* SnAl3V12 in Fm-3: OFR2 (remark: doubtful: it includes the strain energy of another functional's geometry) alloy formation enthalpy from the Pm-3n parent compounds V3Sn and V3Al 3.063 meV atom⁻¹